Calculated properties

hydroxyl-covered (0001) face of alpha-Al2O3 bearing 15.3 bridged OH groups per square nanometre, C atom (bonded to 3 H and N; one of 6 alike) of intact adsorbed Al(NMe2)3, coverage 0.73 × 10¹⁴ cm⁻²
functional: r2SCAN+rVV10
shortest C–H bond: 1.09 Å
longest C–H bond length: 1.11 Å
carbon–nitrogen bond length: 1.45 Å
height above the topmost non-hydrogen atom of the adsorbate-free surface: 2.8 Å

a-SiO2 (4.1 OH/nm²), Si atom (in a molecule with no bond to the surface; bonded to 2 C and 2 Cl) of intact adsorbed SiMe2Cl2, coverage 0.69 × 10¹⁴ cm⁻²
functional: r2SCAN ΔSCF on r2SCAN+rVV10 geometries
remark: not checked against measurements; one small patch, and a learned potential made the glass; the surface is metastable, as it has a lower form
core-level Si 2p3/2 binding-energy shift (relative to Si bonded to 2 C and 2 Cl in gaseous SiMe2Cl2): -0.34 eV
initial-state part of the Si 2p3/2 shift (relative to Si bonded to 2 C and 2 Cl in gaseous SiMe2Cl2): 0.36 eV
final-state (screening) part of the Si 2p3/2 shift (relative to Si bonded to 2 C and 2 Cl in gaseous SiMe2Cl2): -0.70 eV